First-principles data

crystal	space group	case	theory	volume [Å³/atom]
delafossite AuAlO2	R-3m	-	DFT (PBEsol)	11.1
AgCu5I6 (silver copper iodide)	Pm	+0.75% uniaxial strain along [010]	DFT (PBE)	29.4